Calculated properties

beta-Si3N4, point defect Hg_Si, charge -3, spin 1/2, about Cs symmetry, nucleus: N with 3 Si at 1.74 to 1.75 Å, 3.33 Å from the atom with the most spin, mean of 2 alike; PBEsol on HSE06 geometries (remark: this charge is never the stable one); isotropic hyperfine parameter A_iso of ¹⁴N: 3.11 MHz; dipolar hyperfine coupling T of ¹⁴N (A∥ = A_iso + 2T): 0.87 MHz; ¹⁴N NQCC: -2.26 MHz; atomic spin population (Voronoi partitioning): 0.027 electrons
HfO2 (Pca21), La on Hf's site, charge +1, spin 1, about C1 symmetry, nucleus: O with 1 O at 2.08 Å and 4 Hf at 2.20 to 2.30 Å, 6.36 Å from the atom with the most spin; HSE06 (remark: a lower, rearranged state exists; the defect's images may have set the spin's place; the electron may be partly the host's own); isotropic ¹⁷O hyperfine constant A_iso: -34.6 MHz; axial component of the ¹⁷O hyperfine tensor, (A∥ − A_iso)/2: -31.7 MHz; eQV_zz/h at the ¹⁷O nucleus: -6.15 MHz; asymmetry parameter of the electric-field-gradient (EFG) tensor: 0.25; atomic spin population (Voronoi partitioning): 0.385 electrons; s-projected spin magnetization within the atom's PAW sphere: 0.011 electrons
bare rutile SnO2(110), ordered monolayer of the thiol C6H6S (R-SH → RS* + H*, R = phenyl, H* on a surface anion), 2.33 molecules per nm², 1 per cell; rev-vdW-DF2 (remark: this kind of calculation missed its lab check; sensitive to the slab's thickness); monolayer thickness d between the uppermost atoms of the uncoated substrate and of the molecules, neglecting H: 3.3 Å
Ti5Si3 (P63/mcm), V on Si's site, rich limits set by the pure elements or spontaneous vacancies, ignoring other compounds; PBEsol on r2SCAN geometries (remark: not checked against measurements); solution energy of V under Ti-rich conditions, relative to bulk V: 0.92 eV; solution energy of V under Si-rich conditions, relative to bulk V: 3.15 eV
α-quartz SiO2 (P3_221), Zr_Si-Hf_Si pair, spin-1/2 center with charge -1 and roughly C1 symmetry; DD-PBE0 on HSE06 geometries (remark: a lower, rearranged state exists); N↑ − N↓ summed over all Hf atoms: 0.22 electrons; N↑ − N↓ summed over all O atoms: 0.31 electrons; N↑ − N↓ summed over all Si atoms: 0.01 electrons; N↑ − N↓ summed over all Zr atoms: 0.46 electrons
α-Ga2O3 (R-3c), point defect Cr_Ga, neutral defect with 3 unpaired electrons, concentration 1 × 10²⁰ cm⁻³, directionally averaged; HSE06 (partly with r2SCAN force constants) + T-matrix and Boltzmann transport (remark: the same calculation in r2SCAN missed its lab check; leaves out scattering by the defect's spin or reorientation); κ_L at 200 K: 24.2 W m⁻¹ K⁻¹; κ_L at 400 K: 10.4 W m⁻¹ K⁻¹; κ_L at 600 K: 6.83 W m⁻¹ K⁻¹
InGaZnO4 (P2/m), Hf on In's site next to a vacancy of Ga, with its cations ordered, on the In site with 6 O neighbours at a mean 2.19 Å, net spin 2 μB at charge 0 and 1 μB at charge -1; HSE06 (remark: one charge is never the lowest (negative U); from an extrapolated curve; such barriers missed their lab check, and real ones can be far lower); classical barrier for electron capture at charge state 0 (configuration-coordinate diagram): 0.12 eV; classical h⁺ capture barrier (CCD curve crossing, q_initial = -1): 0.04 eV
diffusion of the pair of substitutional As and a vacancy on Si sites along the (110) twin boundary in MnP-type NiSi; RPBE (remark: not checked against measurements); E_seg relative to the same defect in bulk NiSi (negative = bound): -0.69 eV
the reaction Co(Me-amd)2* + H* → Co(Me-amd)* + HMe-amd* on Co/Si-terminated CoSi(100) precovered with 10.2 H per nm², 1.56 nm² cell, HMe-amd: N,N'-dimethylacetamidine, Me-amd: N,N'-dimethylacetamidinate; harmonic transition-state theory on optB88-vdW//rev-vdW-DF2 (remark: the same calculation in rev-vdW-DF2 missed its lab check on clean surfaces' barriers; a lower minimum lies just before the saddle; DFT didn't follow the whole path; may be too fast, as any rise to the separated fragments isn't counted); log10 of the forward reaction rate per site in s⁻¹ at unit coverages and 200 °C: -1.1; log10 of the forward reaction rate per site in s⁻¹ at unit coverages and 300 °C: 1.5; log10 of the forward reaction rate per site in s⁻¹ at unit coverages and 400 °C: 3.4
monoclinic ZrO2 (P21/c), Si on Zr's site next to Ti on Zr's site, charge -1, spin 1/2, about C1 symmetry, nucleus: Ti with 7 O at 2.01 to 2.37 Å and 1 Si at 2.84 Å, part of the defect and with the most spin; r2SCAN on HSE06 geometries (remark: not checked against measurements); C_Q(⁴⁷Ti): -39.6 MHz
MoCp2Cl2 adsorbed on Mo(110) precovered with 1.7 (Cp) per nm², 1.75 nm² surface supercell; RPBE//rev-vdW-DF2 (remark: the same calculation in rev-vdW-DF2 missed its lab check on clean surfaces; an adsorbed state may be short-lived); energy of adsorption (negative = exothermic): -0.10 eV
the reaction Co(CH3CH(CH2)CH3)(tmeda)Cl* → Co(tmeda)Cl* + CH3CH(CH2)CH3* on Al/Co-terminated CoAl(110), tmeda: tetramethylethylenediamine; harmonic transition-state theory on rev-vdW-DF2 (remark: this method missed its lab check on barriers; no saddle was found on the path; further bonds break past the saddle); log₁₀(k_−1/s⁻¹), reverse step, per site with θ = 1 for each reacting adsorbate, T = 300 °C: 7.3
interstitial O near the interface of SiO2 on the polar faces of 4H-SiC, 5.0 Å into the amorphous SiO2 from interface 2, the C face, (000-1), of 4H-SiC against SiO2, bonded to 2 Si at charge 0, bonded to 2 Si at charge -2; HISS (remark: one site in one model; its depth differs with its charge; the same calculation in HSE06 missed its lab check); 0/-1 CTL referenced to the 4H-SiC VBM: 2.40 eV
gas-phase abstraction pathway from In(CH3)3 + F to In(CH2)(CH3)2 + HF; transition-state theory with Eckart tunneling on PW6B95-D3(BJ)//ωB97X-D3(BJ) (remark: in ωB97M-V at 300 °C it's limited by collisions, so only an upper bound; overstated, as the saddle lies below the reactants; the pair may be trapped as a complex); log10 rate constant (cm3 molecule-1 s-1, 100 °C, high-P limit): -9.3; log10 rate constant (cm3 molecule-1 s-1, 200 °C, high-P limit): -9.2; log10 rate constant (cm3 molecule-1 s-1, 300 °C, high-P limit): -9.2; log10 rate constant (cm3 molecule-1 s-1, 400 °C, high-P limit): -9.1
Pt (Fm-3m), S migration by the interstitial mechanism, under 1 bar each of H2S and H2, as if the solution stayed dilute and no compound formed; PBEsol + harmonic transition-state theory on rescaled r2SCAN geometries and vibrations (remark: not checked against measurements; run without spin, though r2SCAN would give the crystal moments; the small cell strains the interstitial, raising its energy; the small cell strains the saddle, raising its energy); log10 permeability in atoms/(m·s) at 100 °C: -31.3; log10 permeability in atoms/(m·s) at 400 °C: -8.6; log10 permeability in atoms/(m·s) at 800 °C: 2.1
atomic O on Mo3Si(110), Si termination, precovered by 17.7 O per nm², 1.35 nm² surface supercell; r2SCAN+rVV10//rev-vdW-DF2 (remark: the same calculation in rev-vdW-DF2 missed its lab check on clean surfaces; the surface itself rearranges; the layer rearranges into a lower form than its reference; the layer has a lower arrangement that the search missed; may include a further rebuilding of the surface); formation energy relative to H2O(g) and H2(g): -0.83 eV; shift in adsorption energy vs. the clean surface (positive if weaker): -0.23 eV
Hf0.25Zr0.75O2:Sc (Pca2₁, 6.25% cation-site substitution, 1.56% of O sites vacant for charge balance), fully relaxed, one Zr23Hf7Sc2O63 SQS, uniform shift-across (SA) switching path through Pbcm, O passing through the cation planes; PBEsol (remark: the same calculation in r2SCAN+rVV10 missed its lab check; real films switch at far lower fields); intrinsic E_c from the steepest slope of the path (forward): 16.1 MV/cm; intrinsic coercive field from the maximum slope of the switching path, backward: 15.9 MV/cm
the reaction Al(acac)(CH3)* → Al(CH3)* + acac* on Rh(100), acac: acetylacetonate; r2SCAN+rVV10//rev-vdW-DF2 (remark: the same calculation in rev-vdW-DF2 missed its lab check); E_TS − E_IS, with the adsorbed reactant as initial state: 1.24 eV
Si(100)-(2×1), with one H on each dimer atom, after adding 5.1 HF per nm², one impact of a neutral 25 eV Ar atom, normal incidence, impact parameters 1.55 Å to F (0.4 Å above the surface) and 1.44 Å to Si (0.5 Å below), slab at 0 K, depth measured from the topmost host atom, positive inward; r2SCAN molecular dynamics (remark: one trajectory, not a mean); projectile depth in the 1.2 fs snapshot: -3.22 Å; projectile depth in the 7.1 fs snapshot: -2.58 Å; projectile depth in the 13 fs snapshot: -1.93 Å; projectile depth in the 19 fs snapshot: -1.30 Å; projectile depth in the 21.5 fs snapshot: -1.06 Å; projectile depth in the 25.4 fs snapshot: -0.70 Å
Pca2₁ HfO2 with Y on 6.25% and Ta on 6.25% of the cation sites, (001) layer under equibiaxial strain of +2%, one Hf28Y2Ta2O64 special quasi-random cell, domain-wall-free switching with interchange of spacer and polar sublayers; HSE06 on r2SCAN+rVV10 geometries; calculated electronic band gap (at the transition state): 5.50 eV
AlF2I* → AlFI* + F* on the Al-terminated NiAl(100) surface; RPBE//rev-vdW-DF2; E_TS − E_IS, with the adsorbed reactant as initial state: 0.46 eV; apparent activation energy relative to the gas-phase reactant: -1.66 eV
reaction Al(CH3CH(CH2)CH3)2Cl* → Al(CH3CH(CH2)CH3)Cl* + CH3CH(CH2)CH3* on Al-terminated D023-ZrAl3(110); harmonic transition-state theory on r2SCAN+rVV10//rev-vdW-DF2 (remark: the same calculation in rev-vdW-DF2 missed its lab check on barriers; no saddle, as the path falls straight to the products); base-10 logarithm of the forward reaction rate constant in s⁻¹ at 200 °C: 13.0; base-10 logarithm of the forward reaction rate constant in s⁻¹ at 300 °C: 13.0; base-10 logarithm of the forward reaction rate constant in s⁻¹ at 400 °C: 12.9; log₁₀(k_−1/s⁻¹), reverse step, per site with θ = 1 for each reacting adsorbate, T = 300 °C: 10.3; log10 of the reaction probability per incident gas molecule at 300 °C: 0.0
gaseous OsO2Cl2, name: dichlorodioxoosmium; binary-encounter-Bethe (BEB) theory on G0W0 levels//ωB97X-D3(BJ) (remark: not checked against measurements); σ_ion (total, electron impact, 70 eV): 14.1 Å²; σ_ion (total, electron impact, 100 eV): 14.0 Å²; σ_ion (total, electron impact, 200 eV): 11.4 Å²; σ_ion (total, electron impact, 500 eV): 6.88 Å²; σ_ion (total, electron impact, 1000 eV): 4.21 Å²
amorphous oxide of Ga and Zn in the atomic ratio 1:1, Zn atom (bonded to 4 O at 1.95 to 2.11 Å), defect-free, melt-quenched sample 6; LAK on r2SCAN geometries (remark: such values missed their lab check; a learned potential made the glass); ⁶⁷Zn quadrupole coupling C_Q (eQV_zz/h): 35.8 MHz
TiN(111), with a full layer of NH in the places of the next N, reaction N-TiCl3* + N2H4 → N-TiCl2(NHNH2)* + HCl (co-reactant's ligand exchange; following N-H* + TiCl4 → N-TiCl3* + HCl; the grafted Ti is bonded to one N and two NH of the surface), 0.93 nm² cell; transition-state theory on r2SCAN+rVV10 (remark: this method missed its lab check on barriers; the products lie above the transition state); common logarithm of the barrier-crossing frequency per free site, in s⁻¹, from the gas at 1 Torr and 200 °C: -3.6; common logarithm of the barrier-crossing frequency per free site, in s⁻¹, from the gas at 1 Torr and 300 °C: -2.5; common logarithm of the barrier-crossing frequency per free site, in s⁻¹, from the gas at 1 Torr and 400 °C: -1.8; log10 of the rate constant in s⁻¹ from the adsorbed state at 100 °C: -6.7; log10 of the rate constant in s⁻¹ from the adsorbed state at 200 °C: -2.5; log10 of the rate constant in s⁻¹ from the adsorbed state at 300 °C: 0.2
interstitial O near the interface of amorphous ZrO2 on amorphous Al2O3, 0.2 Å into the amorphous Al2O3 from interface 2, bonded to 1 Al + 1 O + 2 Zr at charge 0, bonded to 1 Al + 2 Zr at charge -2; HSE06 (remark: one site in one model; this method missed its lab check); isotropic part of the 17O hyperfine tensor at the atom with the largest spin, charge state -1: -76.7 MHz
Al3Li (Pm-3m), Cl at a vacancy of Al near Al on Li's site; RPBE + defect scattering theory (remark: not checked against measurements); residual resistivity per atomic percent in the dilute limit: 13.2 μΩ cm per at.%
a-In–Ga–Zn–O with cation ratio In:Ga:Zn = 2:1:1, Ga atom (with a share of the trapped electrons; neighbours O at 1.94, 2.04 and 2.04 Å; H at 1.73 Å; nearest metal In at 2.66 Å; 1.53 Å from the defect) at an O vacancy holding one H (charge -1; as H on metal; the missing O was bonded to 1 In, 1 Ga and 1 Zn; nearest metals Ga at 1.5 Å, In at 1.9 Å, Zn at 2.4 Å, Ga at 3.4 Å and Ga at 3.6 Å); LAK on r2SCAN geometries (remark: such values missed their lab check; a learned potential made the glass; it may ionize in a larger cell; metals trap two of the electrons, and in HSE06 such forms are almost never as stable as charge +1); ⁷¹Ga quadrupole coupling C_Q (eQV_zz/h): 16.0 MHz; EFG tensor asymmetry: 0.77
hydroxylated wurtzite ZnO(0001) with 5.6 bridging OH/nm², reaction O-H* + ZrCl4 → O-ZrCl3* + HCl (first ligand exchange), surface cell area 1.08 nm²; HSE06-D3(BJ)//r2SCAN+rVV10 (remark: not checked against measurements; a more strongly bound state lies off this path; the polar slab has an unscreened field); E_ads before reaction (negative = bound): -3.87 eV
4H-SiC, complex formed by a vanadium substitutional on Si and C on the Si site, 4H polytype, charge 0, spin 1/2, on the quasi-cubic site of Si and the quasi-cubic site of Si, about C1 symmetry, nucleus: Si with 4 C at 1.87 to 1.89 Å, 3.06 Å from the atom with the most spin; DD-PBE0 on HSE06 geometries (remark: the isotropic part lacks core polarization); ²⁹Si a_iso: -38.8 MHz; ²⁹Si anisotropic HFCC A_aniso (A∥ = A_iso + 2A_aniso): -2.12 MHz
the reaction IrCp(CO)* → Ir(Cp)* + CO* on Ir(100); harmonic transition-state theory on rev-vdW-DF2 (remark: this method missed its lab check on barriers; an earlier saddle may be higher); log₁₀(k_−1/s⁻¹), reverse step, per site with θ = 1 for each reacting adsorbate, T = 300 °C: 4.9
ZB InP, H_i-O_P pair, charge +1, spin 1/2, about C3v symmetry, nucleus: In with 4 P at 2.55 to 2.56 Å, 6.19 Å from the atom with the most spin, mean of 3 alike; HSE06 (remark: this charge is never the stable one; the isotropic part lacks core polarization); Fermi contact hyperfine parameter a of ¹¹⁵In: 93.0 MHz; anisotropic ¹¹⁵In hyperfine interaction constant b (A∥ = a + 2b): 6.50 MHz